When Ba2NbMoO6 (space group #225) is calculated with r2SCAN+U, the volume is 13.9 Å³/atom. When elpasolite Cs2KLuF6 is calculated with hybrid DFT (HSE06), the computed band gap is 8.37 eV.